DFT results

[r2SCAN+rVV10] Cr7P6O24 (space group P-1): shear modulus μ = 65 GPa, Young modulus = 170 GPa
[r2SCAN+rVV10] Sn3La6O2 (space group I4/mmm): shear modulus μ = 32 GPa, Young modulus = 83 GPa
[DFT (r2SCAN)] HfNbB2 (space group Amm2): shear modulus μ = 187 GPa, Young modulus = 442 GPa
[DFT-LDA] YTaGe (space group P4/nmm): shear modulus μ = 37 GPa, Young modulus = 101 GPa
[DFT (r2SCAN)] DyTaC2 (space group R-3m): shear modulus μ = 167 GPa, Young modulus = 401 GPa
[r2SCAN+rVV10] HfTe (space group P4/nmm): shear modulus μ = 37 GPa, Young modulus = 91 GPa
[DFT (r2SCAN)] AlGaSrSe4 (space group P4/nbm): shear modulus μ = 21 GPa, Young modulus = 52 GPa
[r2SCAN+U] WTaAgO6 (space group R3): shear modulus μ = 29 GPa, Young modulus = 82 GPa
[r2SCAN+rVV10] orthorhombic perovskite GaYO3: shear modulus μ = 96 GPa, Young modulus = 250 GPa
[r2SCAN+rVV10] Pb4AgO4Cl (space group P4/n): shear modulus μ = 15 GPa, Young modulus = 38 GPa
[r2SCAN+rVV10] Sn16Zn15HfSb16P16 (space group P1): shear modulus μ = 31 GPa, Young modulus = 79 GPa
[DFT (r2SCAN)] Ga2Y3Li (space group P4/mmm): shear modulus μ = 29 GPa, Young modulus = 73 GPa
[DFT (PBEsol)] Mg3Ti9O20 (space group Cm): shear modulus μ = 71 GPa, Young modulus = 186 GPa
[DFT (r2SCAN)] PdGd4O7 (space group P-1): shear modulus μ = 65 GPa, Young modulus = 171 GPa
[r2SCAN+rVV10] HfZnCl6 (space group P-31c): shear modulus μ = 10 GPa, Young modulus = 26 GPa
[r2SCAN+rVV10] russellite WBi2O6: shear modulus μ = 56 GPa, Young modulus = 129 GPa
[r2SCAN+rVV10] SnSc3O (space group P4/mbm): shear modulus μ = 52 GPa, Young modulus = 135 GPa
[r2SCAN+rVV10] PbGe3Se4 (space group R3m): shear modulus μ = 16 GPa, Young modulus = 43 GPa
[r2SCAN+rVV10] BaGeTeO6 (space group P312): shear modulus μ = 51 GPa, Young modulus = 131 GPa
[DFT (r2SCAN)] Y2Ge5 (space group Pmmn): shear modulus μ = 54 GPa, Young modulus = 133 GPa
[DFT (r2SCAN)] MnB (space group Cmcm): shear modulus μ = 197 GPa, Young modulus = 469 GPa
[DFT (r2SCAN)] Cd4RbAs3 (space group R-3m): shear modulus μ = 21 GPa, Young modulus = 53 GPa
[DFT (r2SCAN)] Rh3CuZn4 (space group I4/mmm): shear modulus μ = 73 GPa, Young modulus = 192 GPa
[DFT (r2SCAN)] La3DyC8 (space group P4/mmm): shear modulus μ = 31 GPa, Young modulus = 85 GPa